Simulation summary

[r2SCAN+rVV10] fluorinated anatase TiO2(101), with 5.2 terminal F and 5.2 bridging F per nm², etch step *TiF2 + *O + HF(g) + H2O(g) → *TiF2-F + *O-H + H2O(g), where F is shared with Ti (HF splitting its H-F bond over TiF2 and O, with H2O as the proton's relay), 1.16 nm² slab cell (remark: the saddle covers only a later part of the step): titanium-fluorine distance in the transition-state geometry, for the bond that forms = 1.99 Å, O-H distance at the transition state (a bond that the reaction forms, shorter of two) = 0.98 Å, O-H distance at the transition state (a bond that the reaction forms, longer of two) = 1.51 Å, interatomic F-H distance in the activated complex (bond cleaved by the reaction) = 3.56 Å, interatomic O-H distance in the activated complex (bond cleaved by the reaction) = 1.05 Å, lower bound on the barrier's imaginary frequency along the reaction coordinate at the transition state = 66 cm⁻¹